Calculated properties

a single H-for-Ti substitution 4.5 Å deep in the Si-terminated C49-TiSi$_{2}$(021) slab (axes a < c < b, H sits at the side of the vacancy, whose formation is included) was studied in rev-vdW-DF2 (remark: this method missed its lab check on pure metals; the real surface would probably be partly covered by its own adatoms), where its substitution energy of H for Ti, H from gaseous ½ H$_{2}$, Ti returned to solid Ti equals 3.69 eV.
Within RPBE on rescaled rev-vdW-DF2 geometries, a single Hf-for-Si substitution in the terminating Si plane of ZrSi$_{2}$(021) (c < a < b setting) (remark: the same calculation in rev-vdW-DF2 missed its lab check on pure metals) is found to have a Hf-for-Si substitution energy vs. solid hafnium and silicon of 1.85 eV and a segregation energy relative to the equivalent site 5.6 Å below the surface (negative if this site is favored) of 0.27 eV.